- monoclinic Li1 N5 Ta3 Ti1 in C2/m, #12: DFT-r2SCAN net spin moment 0.00 μ_B/atom
- Ca2HgAl in Fm-3m: DFT-r2SCAN net spin moment 0.00 μ_B/atom
- tetragonal Pd1 Re3 Ti4 in P4/mmm, #123: DFT-r2SCAN net spin moment 0.00 μ_B/atom
- monoclinic As3 La1 Zn3 in C2/m, #12: DFT-r2SCAN net spin moment 0.00 μ_B/atom
- monoclinic Cs8 O12 Pb7 Sn1 in P2₁/m, #11: DFT-HSE06 net spin moment 0.00 μ_B/atom
- tetragonal Ba1 Cu2 O4 in P4/mnc, #128: DFT-r2SCAN net spin moment 0.00 μ_B/atom
- trigonal O1 Sc2 in P3̄m1, #164: r2SCAN+rVV10 net spin moment 0.00 μ_B/atom
- cubic Ir1 Li1 Mn1 Sb1 in F4̄3m, #216: DFT-r2SCAN net spin moment 1.00 μ_B/atom
- tetragonal Ag1 Cu1 In2 Se4 in I4̄, #82: DFT-r2SCAN net spin moment 0.00 μ_B/atom
- trigonal As2 Co1 Zr2 in P3̄m1, #164: DFT-r2SCAN net spin moment 0.00 μ_B/atom
- orthorhombic In3 O2 Y7 in Cmmm, #65: DFT-r2SCAN net spin moment 0.00 μ_B/atom
- rhombohedral Br12 Mo1 Sc7 in R3̄, #148: r2SCAN+rVV10 (remark: the magnetic order is undecided) net spin moment 0.00 μ_B/atom
- triclinic Br2 Cl4 Cs1 K1 Pb1 Sn1 in P1̄, #2: r2SCAN+rVV10 net spin moment 0.00 μ_B/atom
- tetragonal B2 Cd2 Ge1 Ni5 in P4/mbm, #127: DFT-r2SCAN net spin moment 0.00 μ_B/atom
- orthorhombic C1 Hf3 N2 in Immm, #71: DFT-r2SCAN net spin moment 0.00 μ_B/atom
- CuIr8O18 in P2/m: DFT-r2SCAN (remark: the magnetic order is undecided) net spin moment 0.00 μ_B/atom